DFT results

Calculations on SnCSi [Imm2] (+2.4% biaxial strain parallel to (001)) with PBEsol yield an average DOS within approximately ±0.2 eV of the Fermi level of 0.194 states/eV per atom, an elastic strain energy of 10.30 meV/atom and a direction-averaged in-plane stress σip (positive for tension) of 3.968 GPa.